ordered Cs0.5Li1.5ZnSe2 in No. 119 by r²SCAN -> volume per atom 23.2 Å^3/atom
Sr2VWO6 in No. 87 by r2SCAN+U -> volume per atom 12.3 Å^3/atom